Calculated properties

BiMg$_{2}$Ba$_{2}$SbH$_{2}$ (space group No. 11), 2 + 2 superlattice; PET-OMat-S (machine-learned potential); Voigt–Reuss–Hill shear modulus: 18.82 GPa; VRH-averaged elastic modulus E: 45.97 GPa; ν$_{H}$: 0.221; aggregate compressional wave velocity V$_{P}$: 3.201 km/s; S-wave velocity of the polycrystalline material: 1.915 km/s; Θ$_{D}$ (elastic): 211.5 K
CuNiLa$_{2}$As$_{2}$ (space group No. 187); SevenNet-l3i5 (machine-learned potential); Voigt–Reuss–Hill shear modulus: 28.70 GPa; VRH-averaged elastic modulus E: 77.16 GPa; elastic constant C$_{11}$: 131.6 GPa; elastic constant C$_{12}$: 75.78 GPa; elastic constant C$_{13}$: 60.75 GPa; elastic constant C$_{33}$: 99.68 GPa
Pt$_{2}$Ir$_{2}$PdV (space group No. 12), 1 + 1 superlattice; MACE-MPA-0 (machine-learned potential); Voigt–Reuss–Hill shear modulus: 114.0 GPa; VRH-averaged elastic modulus E: 299.5 GPa; ω$_{max}$(Γ) of the simulation cell: 196.7 cm⁻¹; ν$_{H}$: 0.313; aggregate compressional wave velocity V$_{P}$: 4.885 km/s; S-wave velocity of the polycrystalline material: 2.549 km/s
Ni$_{2}$Cr$_{2}$WMo (space group No. 44), 1 + 1 superlattice; PET-OMat-S (machine-learned potential); Voigt–Reuss–Hill shear modulus: 100.7 GPa; VRH-averaged elastic modulus E: 265.2 GPa; ω$_{max}$(Γ) of the simulation cell: 396.2 cm⁻¹; ν$_{H}$: 0.317; aggregate compressional wave velocity V$_{P}$: 5.846 km/s; S-wave velocity of the polycrystalline material: 3.025 km/s
Co$_{6}$Nb$_{4}$SiGe (space group No. 164), 1 + 1 superlattice; MACE-MPA-0 (machine-learned potential); Voigt–Reuss–Hill shear modulus: 93.77 GPa; VRH-averaged elastic modulus E: 247.1 GPa; ω$_{max}$(Γ) of the simulation cell: 408.4 cm⁻¹; ν$_{H}$: 0.318; aggregate compressional wave velocity V$_{P}$: 6.310 km/s; S-wave velocity of the polycrystalline material: 3.261 km/s
Zr$_{2}$SrBaAs$_{4}$ (space group No. 187), 1 + 1 superlattice; SevenNet-0 (machine-learned potential); Voigt–Reuss–Hill shear modulus: 23.48 GPa; VRH-averaged elastic modulus E: 61.95 GPa; ω$_{max}$(Γ) of the simulation cell: 195.5 cm⁻¹; ν$_{H}$: 0.319; aggregate compressional wave velocity V$_{P}$: 3.990 km/s; S-wave velocity of the polycrystalline material: 2.056 km/s
zinc-blende Si$_{0.5}$Ge$_{0.5}$; WC; Voigt–Reuss–Hill shear modulus: 56.36 GPa; VRH-averaged elastic modulus E: 137.5 GPa; elastic constant C$_{11}$: 137.9 GPa; elastic constant C$_{12}$: 53.80 GPa; elastic constant C$_{44}$: 68.56 GPa; ν$_{H}$: 0.220
ordered Mg$_{2.5}$Cd$_{2.5}$Y (space group No. 47), 1 + 1 superlattice; PET-OMat-S (machine-learned potential); Voigt–Reuss–Hill shear modulus: 19.05 GPa; VRH-averaged elastic modulus E: 49.70 GPa; ν$_{H}$: 0.305; aggregate compressional wave velocity V$_{P}$: 3.656 km/s; S-wave velocity of the polycrystalline material: 1.938 km/s; Θ$_{D}$ (elastic): 225.1 K